{"formula": "tetragonal SnV₂CGe₂", "sg": "I-4m2", "case": "on the lattice of SnSi2CGe2", "xc": "r2SCAN+rVV10", "calculated band gap [eV]": 0.00}
{"formula": "In4SeS3", "sg": "P3m1", "xc": "PBE+D3(BJ)", "calculated band gap [eV]": 0.67}
{"formula": "orthorhombic W₂MoO₉", "sg": "Cmmm", "xc": "r2SCAN+rVV10", "calculated band gap [eV]": 0.55}
{"formula": "CoAl2", "sg": "P-3m1", "case": "spins ferromagnetic", "xc": "LDA", "calculated band gap [eV]": 0.00}